Computed values

[r2SCAN] trigonal NO2Zr8 [P-3m1]: formation enthalpy = -1.39 eV/atom
[r²SCAN+rVV10] rhombohedral Pm3Rb3Se8Th [R-3m]: formation enthalpy = -2.01 eV/atom
[r²SCAN+rVV10] triclinic (NH4)2Nd2(CO3)(C2O4)3·2H2O [P-1]: formation enthalpy = -1.44 eV/atom
[r2SCAN] orthorhombic CrO4Pd [Cmcm]: formation enthalpy = -1.31 eV/atom
[r2SCAN] tetragonal CuNi2Sc2 [P4/mbm]: formation enthalpy = -0.34 eV/atom
[r2SCAN] La2PdCu [P21/m]: formation enthalpy = -0.49 eV/atom
[r2SCAN] tetragonal InPdY2 [P4/mmm]: formation enthalpy = -0.69 eV/atom
[r²SCAN+rVV10] monoclinic AuNb2Te4 [C2/m]: formation enthalpy = -0.37 eV/atom
[r²SCAN+U] K2NaCeCl6 [P21/c]: formation enthalpy = -2.41 eV/atom
[r2SCAN] orthorhombic DyGaPd2 [Pnma]: formation enthalpy = -0.94 eV/atom
[r2SCAN] orthorhombic La2Rh3Si5 [Ibam]: formation enthalpy = -1.00 eV/atom
[r2SCAN] tetragonal Al4Ta [I4/m]: formation enthalpy = -0.19 eV/atom